Simulation summary

## GaAs (F-43m), Cd on Ga's site at the antiphase boundary on (110), after sliding sideways from the ideal structure, charge -1, relative to its site in the bulk
PBEsol on rescaled r2SCAN geometries (VASP) results
remark: not checked against measurements; the reference site may not be converged
relative energy of the site adjacent to 1 Ga and 3 As atoms at a distance of 0.9 Å from the middle of the fault: 0.203 eV
site energy at 3.0 Å from the fault center with 4 As neighbors: -0.108 eV

## amino-functionalized HfO2(001) (monoclinic phase, μ-NH2 coverage 3.8/nm², μ-OH coverage 3.8/nm²), (dimethylamino)trimethylsilane adsorbed, 1.06 nm² periodic slab, gas held at 10 Pa
transition-state theory on ωB97M-V//r2SCAN+rVV10 results
remark: not checked against measurements; the slab has a lower form
log10(θ) at adsorption-desorption equilibrium for the intact molecule, 250 °C, reactions ignored: -6.7